Calculated properties

According to r2SCAN, InAlGa2As4 (Amm2) has an average volume per atom of 24 Å³/atom.
According to PBEsol, PtPd<sub>2</sub>Zn (No. 47) has a formation energy per atom of -0.3 eV/atom.
At the r2SCAN level, MgAl<sub>2</sub>TiO<sub>6</sub> (No. 146) (-1.2% strain applied along the [0001] axis) shows a strain energy of 1.360 meV atom⁻¹ and a uniaxial stress (tension positive) of -3.908 GPa.
At the r2SCAN level, AgTeF6 (Fm-3m) (+0.8% biaxial strain in the (111) plane) (remark: without LO-TO splitting) shows a top zone-centre optical mode of 460 cm^-1.
According to LDA, AgCuHgGeS<sub>4</sub> (No. 82) has a formation energy per atom of -0.4 eV/atom.
At the HISS level, Na<sub>3</sub>TaS<sub>4</sub> (No. 121) shows an average volume per atom of 28 Å³/atom.
At the PET-OMat-S (machine-learned potential) level, HfV2N (P4/nmm) shows a formation energy per atom of -0.9 eV/atom.
At the r2SCAN level, ScNi4Ga (F-43m) shows a ρ of 7.709 g/cc, an avg. NN distance r<sub>NN</sub> of 2.496 Å, a lattice parameter a of 6.703 Å and a mean bond length between the Ga site and its 16 nearest neighbours of 2.808 Å.